Simulation summary

[DFT-r2SCAN] monoclinic LaCH [C2/m]: density = 5.15 g/cm³, energy above competing phases = -22 meV/atom, states at Fermi level = 0.30 per eV per atom
[DFT-r2SCAN] AcSnGe [Cmcm]: density = 7.72 g/cm³, energy above competing phases = 17 meV/atom, cohesive energy = 4.22 eV/atom, states at Fermi level = 0.55 per eV per atom
[r2SCAN+rVV10] rhombohedral SbAsI₃Br₃ [R3]: density = 4.55 g/cm³, cohesive energy = 2.24 eV/atom
[DFT-PBE] hexagonal AuZrN₂ [P6₃/mmc]: density = 8.76 g/cm³, energy above competing phases = 470 meV/atom, cohesive energy = 5.38 eV/atom, states at Fermi level = 0.97 per eV per atom
[DFT-r2SCAN] cubic CuSn₂ [Pa3̄]: density = 7.46 g/cm³, cohesive energy = 3.28 eV/atom, states at Fermi level = 0.519 per eV per atom
[DFT-r2SCAN] orthorhombic ordered In₀.₅Al₀.₅N [Pmc2₁]: density = 5.52 g/cm³, energy above competing phases = 39 meV/atom, cohesive energy = 4.72 eV/atom
[DFT-r2SCAN] trigonal Hf₃IrAu₂Al₃ [P3m1]: density = 12.65 g/cm³, energy above competing phases = 95 meV/atom, cohesive energy = 5.61 eV/atom, states at Fermi level = 0.40 per eV per atom
[r2SCAN+rVV10] cubic CrSCl [F4̄3m]: density = 3.31 g/cm³, energy above competing phases = 24 meV/atom, cohesive energy = 3.99 eV/atom
[r2SCAN+rVV10] trigonal Li₃LaSb₂ [P3̄m1]: density = 4.86 g/cm³, energy above competing phases = -33 meV/atom, cohesive energy = 3.47 eV/atom
[DFT-PBE] cubic PtGaAl [F4̄3m]: density = 9.11 g/cm³, energy above competing phases = 13 meV/atom, cohesive energy = 4.60 eV/atom, states at Fermi level = 0.39 per eV per atom
[DFT-r2SCAN] tetragonal LaB₅C [P4mm]: density = 4.98 g/cm³, energy above competing phases = 202 meV/atom, cohesive energy = 6.43 eV/atom, states at Fermi level = 0.21 per eV per atom
[DFT-PBEsol] orthorhombic Li₇BaZn [Pmm2]: density = 1.97 g/cm³, states at Fermi level = 0.58 per eV per atom
[DFT-HSE06] trigonal SrCaZnBiAs [P3m1]: density = 5.56 g/cm³, energy above competing phases = 197 meV/atom
[DFT-r2SCAN] cubic NiCu₃Be₄ [Im3̄m]: density = 6.34 g/cm³, energy above competing phases = 16 meV/atom, cohesive energy = 4.13 eV/atom, states at Fermi level = 0.32 per eV per atom
[DFT-r2SCAN] cubic PbAuSe [P2₁3]: density = 10.69 g/cm³, energy above competing phases = 185 meV/atom, cohesive energy = 3.19 eV/atom, states at Fermi level = 0.19 per eV per atom
[DFT-r2SCAN] trigonal WN₂H [P3m1]: density = 8.87 g/cm³, cohesive energy = 5.31 eV/atom, states at Fermi level = 0.48 per eV per atom